AuCu3-type uranium trialuminide, ISPIN = 1
functional: r2SCAN
density: 7.04 g/cm³
cohesive energy: 4.14 eV/atom
states at Fermi level: 1.774 per eV per atom
expt.: UAl3 (AuCu3 type, Pm-3m): density 6.7 g/cm³ (X-ray density)

rubidium hafnium oxide (RbHfO₃) (Pm3̄m)
functional: r2SCAN
density: 7.03 g/cm³
energy above competing phases: 162 meV/atom
cohesive energy: 5.77 eV/atom
states at Fermi level: 0.55 per eV per atom

Cu2Ga2Te3Se (C2)
functional: r²SCAN+rVV10
density: 5.93 g/cm³
energy above competing phases: 12 meV/atom
cohesive energy: 3.44 eV/atom

Cs2Mg2CoSb3O12 (P-1)
functional: r2SCAN
density: 5.01 g/cm³
energy above competing phases: 16 meV/atom
cohesive energy: 4.46 eV/atom

MgLi₂SiTe₂Se₂ (Pc)
functional: r²SCAN+rVV10
density: 3.76 g/cm³
cohesive energy: 3.44 eV/atom

RhZnAl₂ intermetallic (I4/mmm)
functional: r2SCAN
density: 6.67 g/cm³
cohesive energy: 4.07 eV/atom
states at Fermi level: 0.215 per eV per atom

In₃AgAs₂Te₂ (P4̄m2)
functional: r²SCAN+rVV10
density: 5.80 g/cm³
energy above competing phases: 10 meV/atom
cohesive energy: 3.11 eV/atom
states at Fermi level: 0.00 per eV per atom

CuGe₆Te₇ (P1̄)
functional: r²SCAN+rVV10
density: 5.80 g/cm³
energy above competing phases: 37 meV/atom
cohesive energy: 3.31 eV/atom
states at Fermi level: 0.13 per eV per atom